Calculations on the (101) surface of FeRh5Ga4 (space group P4/mmm) (11.7 Å film) with DFT (PBEsol) yield a N(E) within ~0.2 eV of EF of 0.467 states/eV per atom, a near-EF spin polarization of -23.65 % and a highest spin moment of any atom of 3.210 μB.

With DFT-LDA, we obtain for the (0001) facet of RhPd₃As₈ (space group R3̄, no. 148) (6.9 Å film) (remark: doubtful: the cells may differ in a second way, such as a distortion that only some of them made, so their differences needn't come from the stated change) a N(E) within ~0.2 eV of EF of 0.492 states/eV per atom.

With r2SCAN meta-GGA, we obtain for the (100) surface of Ca6AuAg (space group I4/mmm) (10.4 Å film) a N(E) within ~0.2 eV of EF of 0.868 states/eV per atom.

Calculations on the (11-20) surface of Ba2Ga3Si (space group P-6m2) (8.6 Å film) with r2SCAN meta-GGA yield a N(E) within ~0.2 eV of EF of 0.531 states/eV per atom.

Calculations on a (110)-cut slab of MoO₂ (molybdenum dioxide) (about 10 Å thick) with rev-vdW-DF2 yield a N(E) within ~0.2 eV of EF of 0.437 states/eV per atom.

With r2SCAN meta-GGA, we obtain for a (110)-cut slab of GaSnBi (about 12 Å thick) (remark: doubtful) a N(E) within ~0.2 eV of EF of 0.426 states/eV per atom.

With SG4, we obtain for Pd₈Au (space group I4/mmm, no. 139) a N(E) within ~0.2 eV of EF of 2.052 states/eV per atom.

Calculations on the (0 1 0) facet of Ru₂CoNiGe₄ (space group Cm, no. 8) (3.7 Å film) with HSE06 hybrid DFT yield a N(E) within ~0.2 eV of EF of 0.562 states/eV per atom.

Calculations on Au₆GeBi₂ (space group P3̄m1, no. 164) with HSE12 yield a N(E) within ~0.2 eV of EF of 0.229 states/eV per atom.

With vdW-DF-C09, we obtain for the (1 0 1) facet of Ca₄PtAu (space group P4/mmm, no. 123) (8.1 Å film) a N(E) within ~0.2 eV of EF of 0.465 states/eV per atom.

With optB88-vdW, we obtain for the (1 0 0) facet of NbZnGa (space group P4/nmm, no. 129) (3.7 Å film) (remark: doubtful) a N(E) within ~0.2 eV of EF of 0.726 states/eV per atom.

With DFT (PBEsol), we obtain for the (1 0 0) facet of FrK₂CrO₄ (space group I4̄2m, no. 121) (6.4 Å film) a N(E) within ~0.2 eV of EF of 0.627 states/eV per atom, a near-EF spin polarization of 89.66 % and a highest spin moment of any atom of 0.651 μB.